At the r²SCAN level, RbGdO<sub>2</sub> in R-3m shows a largest local moment of 6.87 μB, a J<sub>s</sub> of 0.00 T and an energy advantage of parallel spin alignment over the best alternative arrangement of -4 meV per magnetic atom. At the r²SCAN level, Ni<sub>2</sub>Co<sub>3</sub>O<sub>8</sub> in C2/m shows a largest local moment of 1.41 μB, a J<sub>s</sub> of 0.00 T, an absolute value of the spin polarization at E<sub>F</sub> of 0.00 % and an energy advantage of parallel spin alignment over the best alternative arrangement of -10 meV per magnetic atom. According to r²SCAN, Ti<sub>2</sub>NbO<sub>5</sub> in C2/m has a largest local moment of 0.38 μB, a J<sub>s</sub> of 0.00 T and an absolute value of the spin polarization at E<sub>F</sub> of 0.00 %. According to r²SCAN+rVV10, CaPrCrO<sub>4</sub> in Cmc2<sub>1</sub> (remark: 4f moments left out) has a largest local moment of 2.25 μB, a J<sub>s</sub> of 0.00 T and an energy advantage of parallel spin alignment over the best alternative arrangement of -112 meV per magnetic atom. At the r²SCAN level, Fe<sub>7</sub>Ni<sub>5</sub> in Cmmm shows a largest local moment of 3.02 μB, a J<sub>s</sub> of 2.03 T, an absolute value of the spin polarization at E<sub>F</sub> of 60 % and an energy advantage of parallel spin alignment over the best alternative arrangement of 45 meV per magnetic atom. According to r²SCAN+U, MnSiF6 in R-3 (remark: the magnetic order is undecided) has a largest local moment of 4.30 μB, a J<sub>s</sub> of 0.00 T and an energy advantage of parallel spin alignment over the best alternative arrangement of 0.0 meV per magnetic atom. According to r²SCAN, Ni<sub>6</sub>GeSi in P4/mmm (remark: the magnetic order is undecided) has a largest local moment of 0.06 μB, a J<sub>s</sub> of 0.03 T, an absolute value of the spin polarization at E<sub>F</sub> of 40 % and an energy advantage of parallel spin alignment over the best alternative arrangement of 0.0 meV per magnetic atom. At the r²SCAN level, Ti<sub>4</sub>GaB<sub>2</sub> in Cmcm shows a largest local moment of 0.19 μB, a J<sub>s</sub> of 0.00 T, an absolute value of the spin polarization at E<sub>F</sub> of 0.00 % and an energy advantage of parallel spin alignment over the best alternative arrangement of -6.3 meV per magnetic atom.